Computed values

a bilayer of α-In2Se3 (fourfold side down) on α-In2Se3 (fourfold side up) midway between AcBbA BcCaB and AcBbA CaAbC stacking, sites lettered from the bottom, anions in capitals, doped by two symmetric gates, carriers at 300 K, atoms held fixed; DFT (LDA) (remark: not checked against measurements); electronic free energy relative to AcBbA BcCaB stacking with 3×10¹³ holes per cm² 21.12 meV per unit cell; electronic free energy relative to AcBbA BcCaB stacking with 1×10¹³ holes per cm² 21.49 meV per unit cell; electronic free energy relative to AcBbA BcCaB stacking with 0.3×10¹³ holes per cm² 21.53 meV per unit cell; electronic free energy relative to AcBbA BcCaB stacking with no carriers 21.54 meV per unit cell; electronic free energy relative to AcBbA BcCaB stacking with 0.3×10¹³ electrons per cm² 21.54 meV per unit cell; electronic free energy relative to AcBbA BcCaB stacking with 1×10¹³ electrons per cm² 21.51 meV per unit cell
gallium nitride, calcium on the gallium site; DD-RSH-CAM (remark: a lower state may be missing; this method missed its lab check on levels); ZPL of the conduction-band-to-defect transition (initial charge state 0) 2.77 eV; Franck–Condon shift for electron capture at charge 0 0.66 eV; mean energy of the phonons coupled to electron capture by a center of charge 0 56 meV; lower bound on the Huang–Rhys factor S for electron capture in charge state 0 11.8; classical energy barrier to non-radiative electron capture by the defect in charge state 0 1.69 eV; peak emission energy Eem for electron capture at charge 0 (if radiative) 2.11 eV
Rh(111) (clean surface), surface Rh atom (bonded to 9 Rh, and to Al of the adsorbate; level with the adsorbate-free surface's top heavy atom) beside intact adsorbed AlHMe2, surface coverage 1.01 nm⁻²; r²SCAN on r²SCAN+rVV10 geometries (remark: at best metastable, as a reacted form is lower); Bader effective charge of rhodium in the ground state -0.42 e; atoms-in-molecules (AIM) charge on Rh with the core vacancy present and its charge counted -0.46 e
gas-phase reaction AlCl2(NEt2) → AlHCl2 + EtN=CHMe; PBE0-D3(BJ) (remark: not checked against measurements; the saddle lies below the separated products); single-step enthalpy barrier at 298 K 133.1 kJ/mol; entropy of activation at 298 K and 1 bar (one step) -9 J/(mol K)
wurtzite AlN with La on 33.3% of the cation sites, (0001) film at +2% biaxial strain, one quasi-random Al32La16N48 cell, single domain; DFT-r2SCAN (remark: not checked against measurements); piezoelectric coefficient e33 1.26 C/m2; piezoelectric coefficient e31 -0.68 C/m2; piezoelectric coefficient e15 -0.63 C/m2; substrate-clamped piezoelectric coefficient (e31,f) -1.22 C/m2
*SiCl₂ → *SiCl + *Cl on Mo(110) predosed with silicon to 14.3 atoms nm⁻², slab area 1.12 × 10⁻¹⁴ cm² per cell; rev-vdW-DF2 (remark: this method missed its lab check on clean surfaces' barriers; the surface itself rearranges; the layer rearranges into a higher form than its reference, and a lower one may exist); forward barrier Ea,fwd, referenced to the adsorbed reactant 0.62 eV
β-Si₃N₄(0001) bearing 6.0 NH₂ groups and 6.0 NH groups per nm², reaction N-H* + SiMe3Cl → N-SiMe2Cl* + CH4 (first ligand exchange), slab model with a 1.50 nm² lateral cell; transition-state theory on ωB97M-V//r²SCAN+rVV10 (remark: r2SCAN+rVV10 missed its lab check on barriers; a higher saddle may lie on the way); log10[k(300 °C)/s⁻¹], starting from the adsorbed state -9.1; log10[k(400 °C)/s⁻¹], starting from the adsorbed state -6.2
single Cu adatom on Cu(110) with the in-plane lattice compressed by 1.5% in both directions; transition-state theory on PBEsol with r²SCAN+rVV10's prefactor (remark: not checked against measurements); hopping rate per path in the easiest direction at 25 °C 4.4e+06 s⁻¹; hopping rate per path in the easiest direction at 100 °C 6.3e+07 s⁻¹; hopping rate per path in the easiest direction at 250 °C 1.3e+09 s⁻¹; hopping rate per path in the easiest direction at 400 °C 7.2e+09 s⁻¹
α-cristobalite SiO2(101) with 4.9 single silanols per nm², C atom (in C4H12N2Sn; bonded to 3 H and N; C-N 1.46 Å; one of 3 alike) of the adsorbed product of the step O-Sn(NMe2)3* + H → O-Sn(NMe2)2* + HNMe2 (earlier: Sn(NMe2)4 binds at O-H and loses NMe2 as HNMe2), coverage 0.61 per nm²; HSE06 ΔSCF on r²SCAN+rVV10 geometries (remark: its lab check passed, but had no case like this; the product may have lower forms); C 1s binding energy (referenced to the vacuum level of the adsorbate-free surface, calibrated to one measured line) 291.38 eV
SiCl₂CH₂CHCH₂* → CH₂CHCH₂* + SiCl₂* reaction on silicon-terminated IrSi(011) (axes b < a < c); harmonic transition-state theory on r²SCAN+rVV10//rev-vdW-DF2 (remark: the same calculation in rev-vdW-DF2 missed its lab check on barriers); log10 of the forward rate constant in s⁻¹ at 200 °C 4.3; log10 of the forward rate constant in s⁻¹ at 300 °C 5.9; log10 of the forward rate constant in s⁻¹ at 400 °C 7.1; log₁₀(k_−1/s⁻¹), reverse step, per site with θ = 1 for each reacting adsorbate, T = 300 °C 1.9
4H-SiC (space group P63mc), Fe on Si's site, 4H polytype, charge +2, spin 1, on the hexagonal site of Si, about C3v symmetry, nucleus: Si with 4 C at 1.87 to 1.92 Å, 3.11 Å from the atom with the most spin, mean of 9 alike; DFT-HSE06 (remark: may be spin-contaminated); site spin magnetisation (Voronoi-cell integration) 0.011 electrons; s-projected spin magnetization within the atom's PAW sphere 0.003 electrons; p-projected spin magnetization within the atom's PAW sphere 0.007 electrons; d contribution to the site's PAW-sphere spin magnetisation -0.002 electrons
gaseous ZrCl2Br, name: bromodichlorozirconium; PBE0-D3(BJ)//ωB97X-D3(BJ) (remark: not checked against measurements; a ground state's spin is unsure); AEA 1.34 eV; vertical detachment energy of the anion 1.45 eV